Simulation summary

compound & space group & theory & volume [A^3/atom] \\
\hline
monoclinic In$_{3}$Li$_{5}$O$_{4}$ & #12 & GGA-PBE & 14.2 \\